With DFT-PBEsol, we obtain for rhombohedral HfTi3VN5 (R3m, #160) a density of states N(E) averaged over approximately EF ± 0.4 eV of 0.473 states/eV per atom.
With DFT-r2SCAN, we obtain for cadmium substituting for gallium (CdGa) in tetragonal SrAu2ZnGa (I-4m2, #119) (substitution level 1/5) a density of states N(E) averaged over approximately EF ± 0.4 eV of 0.431 states/eV per atom.
With MS-PBEl, we obtain for monoclinic TaWB2 (Pm, #6) a density of states N(E) averaged over approximately EF ± 0.4 eV of 0.327 states/eV per atom.
With DFT-HSE06, we obtain for scandium substituting for titanium (ScTi) in hexagonal Ti2Nb3Ge3 (P63/mcm, #193) (substitution level 1/8) (remark: doubtful: the cells may differ in a second way, such as a distortion that only some of them made, so their differences needn't come from the stated change) a density of states N(E) averaged over approximately EF ± 0.4 eV of 0.538 states/eV per atom.
Calculations on rhombohedral Y2SnN (R-3m, #166) with optPBE-vdW yield a density of states N(E) averaged over approximately EF ± 0.4 eV of 0.324 states/eV per atom.
Calculations on As substituting for Si (site 1 of 3) in NbTi5Si6 (Immm) (1 in 12) with SOGGA yield a density of states N(E) averaged over approximately EF ± 0.4 eV of 0.622 states/eV per atom.
Calculations on a neutral sulfur-on-selenium antisite defect (SSe) (site 1 of 3) in monoclinic TaW3S5Se3 (Cm, #8) (calculated in a cell of 24 atoms) with rVV10 yield a density of states N(E) averaged over approximately EF ± 0.4 eV of 0.284 states/eV per atom.
Calculations on bismuth substituting for zirconium (BiZr) in monoclinic Zr4Nb2C3N3 (C2/m, #12) (substitution level 1/12) with vdW-DF3-opt1 yield a density of states N(E) averaged over approximately EF ± 0.4 eV of 0.282 states/eV per atom.
Calculations on potassium substituting for barium (KBa) in orthorhombic Ba2Au4Sn3Sb (C222, #21) (substitution level 1/6) with DFT-HSE06 yield a density of states N(E) averaged over approximately EF ± 0.4 eV of 0.401 states/eV per atom.
With HSEsol, we obtain for lithium substituting for silver (LiAg) in orthorhombic Au3Ag (Cmmm, #65) (substitution level 1/8) a density of states N(E) averaged over approximately EF ± 0.4 eV of 0.226 states/eV per atom.
With rMS-RPBEl, we obtain for aluminum substituting for arsenic (AlAs) in cubic silver(I) arsenate (P-43n, #218) (substitution level 1/4) a density of states N(E) averaged over approximately EF ± 0.4 eV of 0.391 states/eV per atom.
With r2SCAN+SOC, we obtain for scandium substituting for hafnium (ScHf) in trigonal HfTa3C2 (P-3m1, #164) (substitution level 1/6) a density of states N(E) averaged over approximately EF ± 0.4 eV of 0.492 states/eV per atom.
With r2SCAN-L, we obtain for a neutral phosphorus vacancy defect (VP) (3-fold site) in hexagonal Sc2Ni12P7 (P-6, #174) (calculated in a cell of 42 atoms) a density of states N(E) averaged over approximately EF ± 0.4 eV of 0.572 states/eV per atom.
Calculations on monoclinic CePd2Al3In5 (Cm, #8) with DFT-PBEsol (remark: doubtful) yield a density of states N(E) averaged over approximately EF ± 0.4 eV of 0.894 states/eV per atom.
Calculations on Bi substituting for Pt (site 5 of 5) in Pt5Se9Te (P1) (1 in 10) with DFT-HSE06 yield a density of states N(E) averaged over approximately EF ± 0.4 eV of 0.141 states/eV per atom.
Calculations on Cu4Al (C2/m) with DFT-r2SCAN yield a density of states N(E) averaged over approximately EF ± 0.4 eV of 0.299 states/eV per atom.
Calculations on rhombohedral Sc4Zn3Al (R-3m, #166) with r2SCAN+D3(BJ) yield a density of states N(E) averaged over approximately EF ± 0.4 eV of 0.647 states/eV per atom.
Calculations on Au substituting for Ni (next to 4 Co, 4 Ni and 4 Pd) in FeCo2PdNi4 (P-4m2) (1 in 16) with DFT-PBEsol yield a density of states N(E) averaged over approximately EF ± 0.4 eV of 1.125 states/eV per atom, a spin polarisation of the electronic states near the Fermi level of -56.70 %, a total magnetization of the cell of 34.66 μ_B and a maximum local spin moment of 2.707 μ_B.
With BEEF-vdW, we obtain for lithium substituting for palladium (LiPd) (site 2 of 3) in rhombohedral Zr3Pd4 (R-3, #148) (substitution level 1/16) a density of states N(E) averaged over approximately EF ± 0.4 eV of 0.882 states/eV per atom.
Calculations on tungsten substituting for tantalum (WTa) in hexagonal TaNbInC (P-6m2, #187) (substitution level 1/8) with DFT-r2SCAN yield a density of states N(E) averaged over approximately EF ± 0.4 eV of 0.406 states/eV per atom.
With r2SCAN+SOC, we obtain for strontium substituting for calcium (SrCa) in tetragonal CaMgNiGe2 (I-4m2, #119) (substitution level 1/5) a density of states N(E) averaged over approximately EF ± 0.4 eV of 0.479 states/eV per atom.
With DFT-r2SCAN, we obtain for Na substituting for Ta in θ-TaN (P-6m2) (1 in 18) a density of states N(E) averaged over approximately EF ± 0.4 eV of 0.205 states/eV per atom.
Calculations on tetragonal Ti2MnPt2PdAl2 (P-4m2, #115) with optB88-vdW yield a density of states N(E) averaged over approximately EF ± 0.4 eV of 0.546 states/eV per atom.
Calculations on a neutral iridium-on-zinc antisite defect (IrZn) in tetragonal IrRh6Zn (P4/mmm, #123) (calculated in a cell of 32 atoms) with OFR2 yield a density of states N(E) averaged over approximately EF ± 0.4 eV of 1.092 states/eV per atom.
Calculations on W2As3 (C2/m) with optB88-vdW yield a density of states N(E) averaged over approximately EF ± 0.4 eV of 0.381 states/eV per atom.
Calculations on silicon substituting for arsenic (SiAs) (site 3 of 3) in trigonal Al5BN3As3 (P3m1, #156) (substitution level 1/12) with mBEEF yield a density of states N(E) averaged over approximately EF ± 0.4 eV of 0.088 states/eV per atom.
With TASK, we obtain for a neutral Pd-on-Si antisite in Pd2Si (P4/nmm) (24-atom cell) a density of states N(E) averaged over approximately EF ± 0.4 eV of 0.353 states/eV per atom.
With r2SCAN+SOC, we obtain for monoclinic Ta2Ru3Rh3 (Pm, #6) a density of states N(E) averaged over approximately EF ± 0.4 eV of 0.871 states/eV per atom.
With DFT-HSE06, we obtain for zinc substituting for gallium (ZnGa) (site 3 of 5) in rhombohedral Ga5N3P2 (R3m, #160) (substitution level 1/15) a density of states N(E) averaged over approximately EF ± 0.4 eV of 0.062 states/eV per atom.
With DFT-PBEsol, we obtain for hexagonal Ni3InSn5 (P6/mmm, #191) (remark: doubtful: it relaxed to a cell whose proportions differ from the given one's by over 8%) a density of states N(E) averaged over approximately EF ± 0.4 eV of 0.601 states/eV per atom.
Calculations on monoclinic Pt8AgAu (P2/m, #10) with LDA (VWN) yield a density of states N(E) averaged over approximately EF ± 0.4 eV of 1.240 states/eV per atom.
With DFT-HSE06, we obtain for indium substituting for aluminum (InAl) in MoSi2-type Au2Al (I4/mmm, #139) (substitution level 1/9) a density of states N(E) averaged over approximately EF ± 0.4 eV of 0.208 states/eV per atom.